Simulation summary

With DFT (PBEsol), we obtain for a native oxygen interstitial (O_i) in platinum monoxide (PtO) (P42/mmc) a binding energy of a single interstitial O atom of -1.04 eV, a relaxation volume of one O interstitial of 12.4 Å^3 and a net spin moment change of the simulation cell after inserting one oxygen atom of 0.00 μ_B. Calculations on a native oxygen interstitial (O_i) in Zr8C4O (P-4m2) with DFT (r2SCAN) yield a binding energy of a single interstitial O atom of 6.06 eV, a relaxation volume of one O interstitial of -0.8 Å^3 and a net spin moment change of the simulation cell after inserting one oxygen atom of 0.00 μ_B. Calculations on an interstitial oxygen atom (O_i) in Ta2Ge (Pnma) with DFT (r2SCAN) yield a binding energy of a single interstitial O atom of 2.05 eV, a relaxation volume of one O interstitial of 7.7 Å^3 and a net spin moment change of the simulation cell after inserting one oxygen atom of 0.00 μ_B. Calculations on an interstitial oxygen atom (O_i) in Ta3AlC2 (P63/mmc) with DFT (r2SCAN) yield a binding energy of a single interstitial O atom of 3.64 eV, a relaxation volume of one O interstitial of 2.7 Å^3 and a net spin moment change of the simulation cell after inserting one oxygen atom of 0.00 μ_B. With DFT (r2SCAN), we obtain for interstitial O in Nb3Al2C (P4132) a binding energy of a single interstitial O atom of 2.05 eV, a relaxation volume of one O interstitial of 8.5 Å^3 and a net spin moment change of the simulation cell after inserting one oxygen atom of 0.00 μ_B. With revTPSS, we obtain for an interstitial oxygen atom (O_i) in miassite (Rh17S15) a binding energy of a single interstitial O atom of -0.04 eV, a relaxation volume of one O interstitial of 3.8 Å^3 and a net spin moment change of the simulation cell after inserting one oxygen atom of 0.00 μ_B. Calculations on interstitial O in Hf3ZnN (Cmcm) with DFT (r2SCAN) yield a binding energy of a single interstitial O atom of 4.31 eV, a relaxation volume of one O interstitial of 6.9 Å^3 and a net spin moment change of the simulation cell after inserting one oxygen atom of 0.00 μ_B. Calculations on an interstitial oxygen atom (O_i) in Zr4C3N (R-3m) with DFT (r2SCAN) yield a binding energy of a single interstitial O atom of 0.75 eV, a relaxation volume of one O interstitial of 11.2 Å^3 and a net spin moment change of the simulation cell after inserting one oxygen atom of 0.00 μ_B. With DFT (r2SCAN), we obtain for an interstitial oxygen atom (O_i) in ErNi4In (F-43m) (remark: 4f moments left out) a binding energy of a single interstitial O atom of 1.63 eV, a relaxation volume of one O interstitial of 11.1 Å^3 and a net spin moment change of the simulation cell after inserting one oxygen atom of 0.00 μ_B. With DFT (r2SCAN), we obtain for an interstitial oxygen atom (O_i) in pentaniobium trisilicide (Nb5Si3) (P63/mcm) a binding energy of a single interstitial O atom of 4.62 eV, a relaxation volume of one O interstitial of -1.3 Å^3 and a net spin moment change of the simulation cell after inserting one oxygen atom of 0.00 μ_B. With revTPSS, we obtain for interstitial O in Hf2Ti3N4 (P-3m1) a binding energy of a single interstitial O atom of 4.61 eV, a relaxation volume of one O interstitial of 1.7 Å^3 and a net spin moment change of the simulation cell after inserting one oxygen atom of 0.00 μ_B. Calculations on interstitial O in Ba2Pd3In5 (Ibam) with DFT (r2SCAN) yield a binding energy of a single interstitial O atom of 2.74 eV, a relaxation volume of one O interstitial of 10.2 Å^3 and a net spin moment change of the simulation cell after inserting one oxygen atom of 0.00 μ_B.